DFT results

AuIn2Sb2 (P-1) by PBEsol → electronic density of states near the Fermi level (within about 0.2 eV) 0.394 states/eV per atom
γ-phosphorus(V) nitride, +2.4% biaxial strain in the (001) plane, other dimensions held by PBEsol → harmonic average of the effective mass of holes over crystal directions 0.939 mₑ, ΔE vs. the undeformed cell 17.50 meV atom⁻¹, average in-plane stress (tensile positive) 12.29 GPa
SrPbHf2O6 (P4/mmm) by HSE06@PBE → theoretical minimum direct energy gap 4.634 eV
GaAl2PAs2 (Cm), -1.5% biaxial strain in the (001) plane by GFN1-xTB (tight binding) → average volume per atom 21.7 Å^3/atom
AuYO2 (P3m1) by LAK → theoretical Eg 0.00 eV
LaRhAs (I41md), +1.5% uniaxial strain along [110] by r2SCAN → average transverse strain -0.479 %
BaSrRu2O6 (Imm2), -2.4% biaxial strain in the (001) plane, other dimensions held by PBE → net magnetization 0.37 μ_B/atom
BaSrZrPbO6 (Pmm2) by HSE03 → theoretical minimum direct energy gap 2.910 eV